At the transition-state theory on r2SCAN+rVV10 level, RuO4 adsorbed on a full inhibitor layer of (dimethylamino)trimethylsilane (bound by SiMe3(NMe2) + H* → SiC3H9* + C2H7N; 2.8 per nm²), less one molecule per cell, on amorphous SiO2 with 4.1 OH per nm² (1.45 nm² cell, gas at 10 Pa) (remark: not checked against measurements; one patch of a glass that a learned potential made; the slab has a lower form; with estimated vibrations) shows a log10 of the equilibrium fractional coverage by the intact molecule at 250 °C, ignoring reactions of -7.5.

At the hybrid DFT (HSE06) level, interstitial H in amorphous In-Ga oxide (In:Ga = 1:5) (mean over 11 sites with 1 Ga around the site) (remark: a learned potential made the glass; not checked against measurements; in r2SCAN it would probably ionise first at some sites) shows a lowest Em for one H jump from metal to metal, charge -1 of 0.89 eV.

At the harmonic transition-state theory on optB88-vdW//rev-vdW-DF2 level, the reaction Nb(N(CH3)2)* + H* → Nb* + HN(CH3)2* on Si-terminated NbSi2(10-12) (remark: the same calculation in rev-vdW-DF2 missed its lab check on barriers) shows a common logarithm of the rate constant of the forward reaction in s⁻¹ per site, at 200 °C and unit coverages of -6.4, a common logarithm of the rate constant of the forward reaction in s⁻¹ per site, at 300 °C and unit coverages of -3.1 and a common logarithm of the rate constant of the forward reaction in s⁻¹ per site, at 400 °C and unit coverages of -0.7.

According to r2SCAN ΔSCF on r2SCAN+rVV10 geometries, a C atom (bonded to 3 H and C) of intact adsorbed acetic acid on p(2×1)-O/Mo(110) (0.5 ML, threefold hollow) (at a coverage of 0.89/nm²) (remark: not checked against measurements) has a C 1s core-level shift relative to C bonded to 3 H and one C in gas-phase AcOH after adding the work function of the adsorbate-free surface of -0.58 eV, a ΔBE_initial(C 1s) vs C bonded to 3 H and C in gas-phase AcOH (adsorbate-free surface WF added) of 1.38 eV and a core-hole relaxation part of the work-function-corrected ΔEB(C 1s) w.r.t. C attached to 3 H and C in gas-phase AcOH (adsorbate-free surface's φ added) of -1.96 eV.

At the HSE06 ΔSCF on r2SCAN+rVV10 geometries level, a surface Si atom (bonded to 3 Si, and to N of the adsorbate; 0.3 Å below the adsorbate-free surface's top heavy atom) beside intact adsorbed SiH3(NMe2) on bare Si(100) slab with p(2×2) dimer buckling (at a coverage of 0.85/nm²) (remark: its lab check passed, but had no case like this; at best metastable, as a reacted form is lower) shows a binding energy Eb of the silicon 2p3/2 level with respect to the vacuum level of the surface without adsorbates (calibrated to one measured line) of 105.04 eV and a Si 2p3/2 binding energy shift relative to the substrate peak of 0.74 eV.

At the DFT-PBEsol level, an isolated Pt atom on a single WSe2 layer (remark: the same calculation in r2SCAN+rVV10 missed its lab check on barriers) shows a hopping diffusion barrier E_hop along the lowest-barrier direction of 0.628 eV.

According to r2SCAN+rVV10//rev-vdW-DF2, NCHCHN(ads) → CHCHN(ads) + N(ads) on NiAl(110) with mixed Al/Ni termination (remark: the same calculation in rev-vdW-DF2 missed its lab check) has a forward activation barrier from the adsorbed reactant of 1.80 eV.

According to PBEsol on r2SCAN geometries, Al_{Ni} in orthorhombic NiSi [Pnma, #62] (rich limits from the elemental reference phases or the onset of spontaneous vacancy formation, neglecting secondary compound phases) (remark: not checked against measurements) has a dissolution energy of Al from bulk Al (Ni-rich) of 2.28 eV and a dissolution energy of Al from bulk Al (Si-rich) of 1.10 eV.

According to r2SCAN with HSE06 band edges, Zr_{Al} in α-Al2O3 (chemical potentials referenced to the elemental phases) (remark: not checked against measurements) has a defect formation energy E^f for a mid-gap Fermi level of 1.06 eV and a most stable charge state with the Fermi level at midgap of 1 e.

According to transition-state theory on rev-vdW-DF2//r2SCAN+rVV10, HfCl4 adsorbed on a full inhibitor layer of dichlorodimethylsilane (bound by SiMe2Cl2 → SiC2H6* + 2 Cl*; 2.0 per nm²), less one molecule per cell, on clean tungsten (110) surface (1.48 nm² supercell, gas pressure 10 Pa) (remark: not checked against measurements; the inhibitors move aside, over an unknown barrier; with estimated vibrations) has a log10 of the equilibrium fractional coverage by the intact molecule at 250 °C, ignoring reactions of 0.0.

According to scalar-relativistic LDA, a free pair of neutral silver and iridium atoms (lowest-energy state found, zero impact parameter, as a function of c.m. collision energy) (remark: not checked against measurements) has a minimum approach distance at an energy of 300 eV of 0.972 Å, a minimum approach distance at an energy of 1000 eV of 0.739 Å and a minimum approach distance at an energy of 3000 eV of 0.544 Å.

According to B2GP-PLYP-D3(BJ)//ωB97X-D3(BJ), the gas-phase dissociative ionization e⁻ + TiH2 → TiH⁺ + H + 2 e⁻ (remark: not checked against measurements) has a thermochemical threshold at 0 K of 9.18 eV.

At the r2SCAN+rVV10 level, cluster of 6 Ru atoms on freestanding single-layer MoS2 with one S vacancy per 16 top-layer S sites (lowest-energy isomer identified, without surface reaction) (remark: this method missed its lab check; each separated part has a vacancy of its own) shows a cluster binding energy per atom vs. separated adatoms on the surface (positive = bound) of -0.29 eV, a reaction energy for cluster(N) → cluster(N−1) + isolated adatom, all adsorbed of 0.38 eV and a fragmentation energy, N → 3 + 3 atoms, both fragments adsorbed of 1.11 eV.

At the DFT-PBEsol level, wurtzite Al0.75Sc0.25N:Be (12.5% of cation sites) with compensating N vacancies (4.17% of N sites) (cell and ions relaxed to zero stress, single Al30Sc12Be6N46 SQS cell) shows a static k value perpendicular to the c-axis at fixed strain of 10.15 and a static dielectric constant parallel to c at constant strain, ε∥^S of 14.63.

At the LAK on r2SCAN geometries level, Sb-substituted 3C-SiC (F-43m) at a doping level of 1.5×10²¹ atoms/cm³ (3.12% of C lattice positions) (neutral dopants arranged periodically, fixed undoped r2SCAN cell, without spin-orbit interaction) (remark: not checked against measurements) shows a change in energy with doping of the lowest level arising from valence band edge splitting of -0.469 eV, a SW of the lowest VBM sublevel of 44 %, an energy shift upon doping of the second-lowest component of the split valence band maximum of 0.440 eV and a VBM spectral weight (second split component from the bottom) of 52 %.

At the r2SCAN+rVV10 level, the reaction Si-O + H2O → Si-OH + H-O of one molecule with one Si-O bond in organosilicate glass (SiCOH) with two methyl groups to three Si (modelled as Si27C18O45H54) (at one 1.62 Å bond picked as typical, with the attacked Si bonded to 3 O and 1 C, and the leaving O to 2 Si at an angle of 150° to the bond) (remark: this method missed its lab check on reaction energies; the glass is a bond-switching model) shows a free energy change of the reaction at 25 °C with every gaseous species at 1 bar of 0.63 eV, a free energy change of the reaction at 400 °C with every gaseous species at 1 bar of 1.24 eV and a free energy change of the reaction at 900 °C with every gaseous species at 1 bar of 2.02 eV.

At the detailed balance with unit sticking on r2SCAN+rVV10//rev-vdW-DF2 level, CF4 adsorbed on Ir(111) (remark: the same calculation in rev-vdW-DF2 missed its lab check on binding energies) shows a log10 of the thermal desorption rate constant k_des in s⁻¹ at 200 °C of 12.4, a log10 of the thermal desorption rate constant k_des in s⁻¹ at 300 °C of 12.7 and a log10 of the thermal desorption rate constant k_des in s⁻¹ at 400 °C of 12.8.

At the r2SCAN+rVV10//rev-vdW-DF2 level, the Co(PF3)2/Co(0001) adsorption system (remark: the same calculation in rev-vdW-DF2 missed its lab check; a bond is so stretched that an adsorbate may be little more than its pieces; a ligand is bound by another atom than usual) shows an E_f (vs. Co(s), HF(g), PH3(g), H2(g)) of -5.15 eV.

At the PBEsol on r2SCAN geometries level, vacancy-assisted aluminum migration in trigonal Ta2C [P-3m1, #164] (substitutional on the Ta site, paired with V_Ta) (remark: not checked against measurements) shows a vacancy–solute binding energy, positive for attraction of 0.62 eV.

At the optB88-vdW//r2SCAN+rVV10 level, the reaction [C2H2N3]H* + Ru(EtCp)2 → [C2H2N3]Ru(EtCp)* + EtCpH (Ru(EtCp)2 = bis(ethylcyclopentadienyl)ruthenium) at a full inhibitor layer of 1,2,4-triazole (bound by triazole → C2H3N3*; 3.8 per nm²), less one molecule per cell, on clean ruthenium (0001) surface (1.57 nm² supercell) (remark: not checked against measurements; an unconfirmed saddle) shows a TS energy relative to separated reactants of 1.39 eV and a transition-state energy relative to the adsorbed state of 2.59 eV.

According to HSE06 ΔSCF on r2SCAN+rVV10 geometries, a Cl atom (in ClMoO2; bonded to Mo) of reacted MoO2Cl2 (split into ClMoO2 (on Ga and O) and Cl (on Zn)) on bare a-InGaZnO4 surface (at a coverage of 0.86/nm²) (remark: its lab check passed, but had no case like this; one small patch, and a learned potential made the glass; other products may be lower) has a binding energy Eb of the chlorine 2p3/2 level with respect to the vacuum level of the surface without adsorbates (calibrated to one measured line) of 206.17 eV.

According to DFT-PBEsol, P at the Ru(0001)/β-Si3N4(0001) coincidence interface (one impurity atom per 1.58 nm², near-coincidence match of 25:3 surface cells, in-plane rotation 30°, misfit accommodated by straining Si3N4 2.6% and 2.6%) (remark: the same calculation in r2SCAN missed its lab check; an idealized interface, with no sites tried inside the Si3N4) has a Rice-Wang ΔW_sep per solute, solute retained on the cleaved Ru surface (< 0 embrittling) of -0.42 eV.

According to DFT (r2SCAN), hexagonal TaN [P-6m2, #187] (WC structure, (0001) biaxial tension, equal in-plane strains, zero out-of-plane normal stress) (remark: past the first instability in r2SCAN) has a strain energy Es at biaxial strain ε = 16% of 994.5 meV per atom, a strain energy Es at biaxial strain ε = 18% of 1200.4 meV per atom, a strain energy Es at biaxial strain ε = 20% of 1413.0 meV per atom, a strain energy Es at biaxial strain ε = 22% of 1629.7 meV per atom, a strain energy Es at biaxial strain ε = 24% of 1848.4 meV per atom and a strain energy Es at biaxial strain ε = 26% of 2067.0 meV per atom.

At the r2SCAN on r2SCAN+rVV10 geometries level, a C atom (bonded to H and 2 C) of intact adsorbed hexafluoroacetylacetone (enol) on bare Si0.5Ge0.5(100) in the p(2×2) buckled-dimer reconstruction (at a coverage of 0.82/nm²) (remark: one random arrangement of the alloy; less sure, as electrons probably drifted into a level that the hole pulls down) shows a q_Bader(C) with the core hole (hole charge included) of -1.21 e and a change in adsorbate Bader electron population from the ground state to the core-hole state (overestimates electron transfer) of 0.32.

According to transition-state theory on rev-vdW-DF2 with r2SCAN+rVV10's prefactor, As/InAs(110) (single adatom, bare surface) (remark: the same calculation in r2SCAN+rVV10 missed its lab check on barriers; probably depends on the cell's size) has a site-to-site jump frequency per path along the easiest direction at 25 °C of 74 s⁻¹, a site-to-site jump frequency per path along the easiest direction at 100 °C of 10000 s⁻¹, a site-to-site jump frequency per path along the easiest direction at 250 °C of 2.9e+06 s⁻¹ and a site-to-site jump frequency per path along the easiest direction at 400 °C of 6.6e+07 s⁻¹.

At the HSE06 ΔSCF level, an O atom (bonded to 2 Si at 1.62 to 1.64 Å with an angle of 139°; 3.2 Å from the defect's centre; 1.6 Å into the amorphous SiO2 from the interface) at a Si dangling bond (backed by three Si, a centre of the Pb family) (charge -1; 1.2 Å into the Si from the interface) in a stack of SiO2 on Si(001) (model 2) (remark: atoms' shifts narrowly missed their lab check; one small model of the interface) shows an O 1s core-level shift relative to the same atom in the defect-free structure of -0.76 eV.

At the a mean-field microkinetic model on rev-vdW-DF2 (worse than guessing on published processes) level, thermal ALD of IrAl on Al/Ir-terminated IrAl(110) from Ir(acac)(CO)2, then AlH(CH3)2 (doses: 10 Pa for 2 s then 100 Pa for 10 s, with 5 s purges, acac: acetylacetonate) (remark: this model missed its lab check; growth from the precursor alone may be false; the model has no sink for the precursor's carbon, so any that stays limits growth; the cycles deposit an excess of the co-reactant's metal, with solid C favoured; the co-reactant alone keeps depositing its own metal) shows a net Al growth per cycle at 300 °C of 2.1 atoms/nm², a net Ir growth per cycle at 300 °C of 0.00 atoms/nm², a net Al growth per cycle at 400 °C of 150 atoms/nm² and a net Ir growth per cycle at 400 °C of 0.00 atoms/nm².

According to transition-state theory on rev-vdW-DF2//r2SCAN+rVV10, the reaction O-H* + O-Hf(NEtMe)3* → (O)2Hf(NEtMe)2* + HNEtMe (later ligand exchange; following O-H* + Hf(NEtMe)4 → O-Hf(NEtMe)3* + HNEtMe; the grafted Hf is bonded to two O and one OH of the surface) on hydroxylated monoclinic ZrO2(001) surface with a bridging OH density of 7.5 nm⁻² (1.07 nm² surface cell) (remark: r2SCAN+rVV10 missed its lab check on barriers) has a decadic logarithm of the kinetic constant for passing over the barrier, k in s⁻¹, at 100 °C of 9.0, a decadic logarithm of the kinetic constant for passing over the barrier, k in s⁻¹, at 200 °C of 9.8, a decadic logarithm of the kinetic constant for passing over the barrier, k in s⁻¹, at 300 °C of 10.3 and a decadic logarithm of the kinetic constant for passing over the barrier, k in s⁻¹, at 400 °C of 10.7.

According to DFT-PBEsol, rutile TiO2 with 1 Al for Ti and 1 interstitial H in 8 formula units (lowest arrangement found, (001) film at -2% biaxial strain, space group P1, the ideal rutile cell's axes a ≤ b, single domain at 0 K and fixed strain) (remark: the same calculation in r2SCAN+rVV10 missed its lab check; undoped rutile TiO2 comes out much too soft) has an average static dielectric constant of 141, a static out-of-plane permittivity of 138, a zero-frequency relative permittivity along a of 121, a static dielectric tensor component εbb of 163 and a c-axis static dielectric constant of 138.

According to scalar-relativistic PBE0, a free pair of neutral yttrium and tantalum atoms (ΔE = E_pair − ΣE_atom, lowest electronic state identified) (remark: not checked against measurements; lacks spin-orbit coupling, which matters here) has a two-body interaction energy at 1.8 Å separation of 3.154 eV, a two-body interaction energy at 2 Å separation of -0.465 eV and a two-body interaction energy at 2.2 Å separation of -1.621 eV.

At the unimolecular rate theory on PBE0-D3(BJ) level, gaseous IrCp(CO)2 (10 Pa in 100 Pa of N2) (remark: the same calculation in ωB97M-V missed its lab check on main-group rates; the fastest channel needs a change of spin, so may be far slower; a ground state's spin is unsure) shows a log10 of the upper limit to the total single-step unimolecular decomposition rate in s⁻¹ at 100 °C of -23.1, a log10 of the upper limit to the total single-step unimolecular decomposition rate in s⁻¹ at 200 °C of -14.3, a log10 of the upper limit to the total single-step unimolecular decomposition rate in s⁻¹ at 300 °C of -8.5, a log10 of the upper limit to the total single-step unimolecular decomposition rate in s⁻¹ at 400 °C of -4.5 and a temperature for an upper-limit total one-step unimolecular decomposition rate of 0.01 s⁻¹ of 485 °C.

According to hybrid DFT (HSE06), Pca21-phase ZrO2 doped with 6.25% La and 3.12% Ti (cation-site basis) and containing 1.56% compensating O vacancies (O-site basis) (cell and ions relaxed to zero stress, single Zr29La2TiO63 SQS cell) (remark: not checked against measurements) has a lattice constant a of 5.300 Å, a b of 5.080 Å and a lattice parameter c of 5.121 Å.